First-principles data

According to r2SCAN ΔSCF on r2SCAN+rVV10 geometries, a surface Pt atom (bonded to 9 Pt, and to N of the adsorbate; 0.2 Å above the adsorbate-free surface's top heavy atom; one of 2 alike) beside the adsorbed product of the step SiMe3* → SiMe2* + Me* (earlier: SiMe3(NMe2) dissociates at its bond to NMe2) on adsorbate-free Pt (111) facet (coverage = 0.94/nm2) (remark: its lab check passed, but had no case like this; the program warned about the relaxation's electronic state; the product may have lower forms) has a Pt 4f7/2 binding energy (referenced to the Fermi level, calibrated to one measured line) of 71.36 eV, a Pt 4f7/2 binding energy shift relative to the substrate peak of 0.29 eV, an initial-state contribution to the substrate-referenced platinum 4f7/2 binding-energy shift of 0.09 eV and a core-hole screening contribution to the Pt 4f7/2 BE shift relative to the substrate signal of 0.20 eV.